First-principles data

EtOH adsorbed on bare WC(0001), ending in W, 1.14 intact molecules per nm² by r2SCAN+rVV10 -> shortest adsorbate–surface O–W distance 2.25 Å, largest C-O bond length change upon adsorption 0.025 Å